First-principles data

Formula	Symmetry	System	Functional	Ionization energy [eV]
CaI2	Pnnm	(001) surface, 13.7 Å film	PBEsol	6.1